DFT results

We ran HSE06 on r2SCAN geometries on a Zn atom (bonded to 5 O; 2.90 Å from the defect) at an O vacancy holding one H (charge -1; as H on metal; the missing O was bonded to 2 In, 1 Ga and 1 Zn; nearest metals Ga at 1.6 Å, In at 2.1 Å, In at 2.2 Å, Zn at 2.9 Å and Zn at 3.0 Å) in a-In–Ga–Zn–O with cation ratio In:Ga:Zn = 3:2:1 (remark: such values missed their lab check; a learned potential made the glass; it may ionize in a larger cell; metals trap two of the electrons, and in HSE06 such forms are almost never as stable as charge +1) and found that its QCC C_Q for Zn-67 is 30.6 MHz.
When a Zn atom (bonded to 4 O; 3.16 Å from the defect) at interstitial H (charge -1; as H on metal; nearest metals Zn at 1.6 Å, Zn at 1.6 Å, Zn at 2.8 Å, Zn at 2.9 Å and Zn at 3.2 Å) in amorphous Ga-Zn-O with Ga:Zn = 1:5 is calculated with LAK on r2SCAN geometries (remark: such values missed their lab check; a learned potential made the glass; usually not the lowest form at this charge; includes a lasting rearrangement of the glass; the sign means little, as η is near 1), the QCC C_Q for Zn-67 is -15.2 MHz.
We ran HSE06 on r2SCAN geometries on a Zn atom (bonded to 5 O; 3.99 Å from the defect) at an O vacancy holding one H (charge +1; as H on metal; the missing O was bonded to 2 In and 2 Zn; nearest metals Zn at 1.8 Å, In at 2.2 Å, In at 2.2 Å, Zn at 2.9 Å and Zn at 3.5 Å) in amorphous In-Ga-Zn oxide (In:Ga:Zn = 5:1:3) (remark: such values missed their lab check; a learned potential made the glass) and found that its QCC C_Q for Zn-67 is -16.1 MHz.
When a Zn atom (bonded to 4 O at 1.88 to 1.99 Å) in a-In–Ga–Zn–O with cation ratio In:Ga:Zn = 1:1:4 (pristine structure from quench run 6) is calculated with LAK on r2SCAN geometries (remark: such values missed their lab check; a learned potential made the glass), the QCC C_Q for Zn-67 is -16.8 MHz.
When a Zn atom (with a share of the trapped electrons; neighbours O at 1.95, 2.00 and 2.24 Å; nearest metal In at 2.56 Å; 4.37 Å from the defect) at interstitial H (charge -1; as a hydroxyl; nearest metals Zn at 2.4 Å, Zn at 2.5 Å, In at 2.7 Å, In at 2.9 Å and In at 3.0 Å) in a-In–Ga–Zn–O with cation ratio In:Ga:Zn = 2:1:2 is calculated with LAK on r2SCAN geometries (remark: such values missed their lab check; a learned potential made the glass; it may ionize in a larger cell; metals trap two of the electrons, and in HSE06 such forms are almost never as stable as charge +1; includes a lasting rearrangement of the glass), the QCC C_Q for Zn-67 is 21.8 MHz and the asymmetry ηQ of the quadrupole coupling tensor is 0.15.
We ran HSE06 on r2SCAN geometries on a Zn atom (bonded to 4 O; 2.62 Å from the defect) at an O vacancy with one H 3.3 Å away (charge -1; as H on metal; the missing O was bonded to 2 In and 2 Zn; the metals nearest to the vacant site are In at 1.6 Å, Zn at 1.8 Å, Zn at 2.0 Å, Zn at 2.3 Å and Zn at 3.6 Å) in a-In–Ga–Zn–O with cation ratio In:Ga:Zn = 5:1:6 (remark: such values missed their lab check; a learned potential made the glass; it may ionize in a larger cell; metals trap two of the electrons, and in HSE06 such forms are almost never as stable as charge +1) and found that its QCC C_Q for Zn-67 is 23.5 MHz.
We ran r2SCAN with semicore states on a Zn atom (bonded to 5 O at 2.01 to 2.26 Å) in amorphous In-Zn-O with In:Zn = 1:2 (pristine structure from quench run 7) (remark: such values missed their lab check; a learned potential made the glass) and found that its QCC C_Q for Zn-67 is 16.5 MHz.
When a Zn atom (bonded to 5 O; 2.43 Å from the defect) at interstitial H (charge +1; as a hydroxyl; nearest metals Zn at 2.3 Å, Zn at 2.4 Å, Zn at 2.5 Å, Ga at 2.8 Å and Zn at 2.8 Å) in a-In–Ga–Zn–O with cation ratio In:Ga:Zn = 1:3:6 is calculated with LAK on r2SCAN geometries (remark: such values missed their lab check; a learned potential made the glass), the QCC C_Q for Zn-67 is -20.5 MHz.
When a Zn atom (bonded to 4 O; to 5 O without the defect; 2.85 Å from the defect) at an O vacancy holding two H (charge 0; as two H on metals; the missing O was bonded to 2 In and 2 Zn; nearest metals In at 2.2 Å, In at 2.2 Å, Zn at 2.4 Å, Zn at 3.1 Å and Zn at 3.1 Å) in a-In–Ga–Zn–O with cation ratio In:Ga:Zn = 2:1:3 is calculated with DFT (r2SCAN) (remark: such values missed their lab check; a learned potential made the glass), the QCC C_Q for Zn-67 is -17.0 MHz and the asymmetry ηQ of the quadrupole coupling tensor is 0.67.
We ran LAK on r2SCAN geometries on a Zn atom (bonded to 4 O; 2.51 Å from the defect) at interstitial H (charge -1; as a hydroxyl; nearest metals Zn at 2.3 Å, In at 2.5 Å, Zn at 2.5 Å, In at 2.7 Å and In at 3.0 Å) in amorphous In-Ga-Zn oxide (In:Ga:Zn = 3:1:1) (remark: such values missed their lab check; a learned potential made the glass; metals trap two of the electrons, and in HSE06 such forms are almost never as stable as charge +1) and found that its QCC C_Q for Zn-67 is -30.0 MHz.
When a Zn atom (bonded to 4 O; 3.91 Å from the defect) at an O vacancy holding one H (charge -1; as H on metal; the missing O was bonded to 1 Ga and 2 Zn; nearest metals Zn at 1.4 Å, Ga at 1.6 Å, Zn at 2.3 Å, Zn at 3.2 Å and Zn at 3.3 Å) in amorphous Ga-Zn-O with Ga:Zn = 1:2 is calculated with LAK on r2SCAN geometries (remark: such values missed their lab check; a learned potential made the glass; metals trap two of the electrons, and in HSE06 such forms are almost never as stable as charge +1), the QCC C_Q for Zn-67 is -23.6 MHz.
We ran HSE06 on r2SCAN geometries on a Zn atom (bonded to 4 O; 3.77 Å from the defect) at an O vacancy with one H 2.7 Å away (charge -1; as H on metal; the missing O was bonded to 1 In and 2 Zn; the metals nearest to the vacant site are Zn at 1.2 Å, Zn at 1.8 Å, In at 2.3 Å, Ga at 2.9 Å and Ga at 2.9 Å) in InGaZnO4 in the amorphous phase (remark: such values missed their lab check; a learned potential made the glass; metals trap two of the electrons, and in HSE06 such forms are almost never as stable as charge +1; the sign means little, as η is near 1) and found that its QCC C_Q for Zn-67 is -25.7 MHz.
We ran LAK on r2SCAN geometries on a Zn atom (bonded to 4 O at 1.94 to 2.07 Å) in amorphous In-Zn-O with In:Zn = 2:1 (pristine structure from quench run 3) (remark: such values missed their lab check; a learned potential made the glass) and found that its QCC C_Q for Zn-67 is 9.6 MHz.
We ran LAK on r2SCAN geometries on a Zn atom (bonded to 4 O at 1.88 to 2.09 Å) in amorphous In-Zn-O with In:Zn = 1:5 (pristine structure from quench run 5) (remark: such values missed their lab check; a learned potential made the glass) and found that its QCC C_Q for Zn-67 is -25.0 MHz.
We ran LAK on r2SCAN geometries on a Zn atom (bonded to 4 O at 1.90 to 2.10 Å) in amorphous In-Ga-Zn oxide (In:Ga:Zn = 1:3:2) (defect-free, quenched sample 6) (remark: such values missed their lab check; a learned potential made the glass) and found that its QCC C_Q for Zn-67 is 25.2 MHz.
When a Zn atom (bonded to 5 O; 2.81 Å from the defect) at an O vacancy holding two H (charge +2; as one H on metal and a hydroxyl; the missing O was bonded to 2 Ga and 1 Zn; nearest metals Ga at 1.7 Å, Zn at 2.1 Å, Ga at 2.9 Å, Ga at 3.1 Å and Zn at 3.3 Å) in a-In–Ga–Zn–O with cation ratio In:Ga:Zn = 1:2:1 is calculated with LAK on r2SCAN geometries (remark: such values missed their lab check; a learned potential made the glass; includes a lasting rearrangement of the glass), the QCC C_Q for Zn-67 is -7.4 MHz.
We ran LAK on r2SCAN geometries on a Zn atom (bonded to 4 O; 3.24 Å from the defect) at an O vacancy holding one H (charge +1; as H on metal; the missing O was bonded to 3 Ga; nearest metals Ga at 1.6 Å, Ga at 2.2 Å, Ga at 2.7 Å, Zn at 3.2 Å and Ga at 3.5 Å) in amorphous Ga-Zn-O with Ga:Zn = 2:1 (remark: such values missed their lab check; a learned potential made the glass) and found that its QCC C_Q for Zn-67 is 13.6 MHz.
We ran LAK on r2SCAN geometries on a Zn atom (bonded to 4 O; 3.86 Å from the defect) at interstitial H (charge -1; as H on metal; nearest metals In at 1.9 Å, Ga at 1.9 Å, Zn at 2.6 Å, Ga at 2.8 Å and Zn at 3.1 Å) in a-In–Ga–Zn–O with cation ratio In:Ga:Zn = 1:4:1 (remark: such values missed their lab check; a learned potential made the glass; usually not the lowest form at this charge; includes a lasting rearrangement of the glass) and found that its QCC C_Q for Zn-67 is 15.5 MHz.
We ran DFT (r2SCAN) on a Zn atom (bonded to 5 O; 2.95 Å from the defect) at interstitial H (charge -1; as a hydroxyl; nearest metals Zn at 2.3 Å, Zn at 2.4 Å, Ga at 2.6 Å, Zn at 2.9 Å and Ga at 2.9 Å) in amorphous Ga-Zn-O with Ga:Zn = 1:1 (remark: such values missed their lab check; a learned potential made the glass; metals trap two of the electrons; includes a lasting rearrangement of the glass) and found that its QCC C_Q for Zn-67 is -16.7 MHz and its asymmetry ηQ of the quadrupole coupling tensor is 0.80.
We ran LAK on r2SCAN geometries on a Zn atom (bonded to 4 O; 3.85 Å from the defect) at an O vacancy (charge +2; the missing O was bonded to 4 In; nearest metals In at 2.6 Å, In at 2.7 Å, In at 2.7 Å, In at 2.8 Å and Zn at 3.4 Å) in amorphous In-Zn-O with In:Zn = 1:1 (remark: such values missed their lab check; a learned potential made the glass; includes a lasting rearrangement of the glass) and found that its QCC C_Q for Zn-67 is 24.2 MHz.
When a Zn atom (bonded to 4 O; 2.54 Å from the defect) at interstitial H (charge +1; as a hydroxyl; nearest metals Zn at 2.3 Å, Zn at 2.5 Å, In at 2.6 Å, In at 2.9 Å and Zn at 2.9 Å) in amorphous In-Zn-O with In:Zn = 1:3 is calculated with HSE06 on r2SCAN geometries (remark: such values missed their lab check; a learned potential made the glass; includes a lasting rearrangement of the glass), the QCC C_Q for Zn-67 is -19.7 MHz.
When a Zn atom (bonded to 4 O at 1.91 to 1.97 Å) in a-In–Ga–Zn–O with cation ratio In:Ga:Zn = 2:3:1 (pristine structure from quench run 7) is calculated with LAK on r2SCAN geometries (remark: such values missed their lab check; a learned potential made the glass; the sign means little, as η is near 1), the QCC C_Q for Zn-67 is 15.8 MHz.